{"compound": "zircon (ZrSiO4)", "system": "oxygen divacancy (V_{O}–V_{O}), charge +1, spin 1/2, about C2v symmetry, nucleus: Si with 4 O at 1.63 to 1.65 Å, 5.47 Å from the atom with the most spin, mean of 2 alike", "method": "DD-PBE0 on HSE06 geometries", "Voronoi spin population of the atom [electrons]": 0.003}
{"compound": "Ta on S's site in free-standing monolayer 2H-WS2", "method": "r2SCAN+rVV10+SOC", "remark": "such values missed their lab check", "ε(0/+) − Ev [eV]": 0.72, "Ec − ε(0/+) [eV]": 0.99, "defect level ε(+1/0) with respect to the vacuum level [eV]": -5.00, "ε(-/0) − Ev [eV]": 2.01, "Ec − ε(-/0) [eV]": -0.30, "defect level ε(0/-1) with respect to the vacuum level [eV]": -3.71}
{"compound": "single Na adatom on monolayer WSe2", "method": "r2SCAN+rVV10", "remark": "this method missed its lab check on metal adatoms", "energy change on adsorbing an isolated atom on the surface (negative if bound) [eV]": -0.768}
{"compound": "(101) face of α-cristobalite SiO2 carrying 4.9 NH2 per nm²", "system": "etch step (*O)2SiF2 + HF(g) → (*O)SiF3 + *OH (HF breaking the Si-O back bond; once the site has reacted with 1 HF), in-plane cell area of 1.63 nm²", "method": "HSE06-D3(BJ)//r2SCAN+rVV10", "remark": "not checked against measurements; the surface is metastable, as it has a lower form", "energy change on adsorption of the intact reactant (negative if bound) [eV]": -0.57, "ΔE (separated reactants → product) [eV]": -0.08, "energy of reaction from isolated reactants to product at the most favorable site sampled [eV]": -0.40}